Simulation summary

Sc3GeTe2 in P-3m1, fixed Y3GeTe2 cell
functional: PBEsol
calculated E_gap: 0.0 eV

Mg2AgGaTe4 in I-42m
functional: r2SCAN+SOC
ΔHf: -0.7 eV/atom

B20 PtAl
functional: HSE06
remark: without LO-TO splitting
highest phonon wavenumber at q = 0 (without LO–TO splitting): 347 cm-1

W2CSi in Pmn21
functional: PBEsol
DOS within ~0.2 eV of EF: 0.486 states/eV per atom
GH: 116.2 GPa
VRH-averaged elastic modulus E: 302.9 GPa
Poisson's ratio (Voigt–Reuss–Hill average): 0.304
polycrystalline longitudinal elastic wave velocity vl: 5.577 km/s
transverse sound velocity vt of the polycrystalline aggregate: 2.960 km/s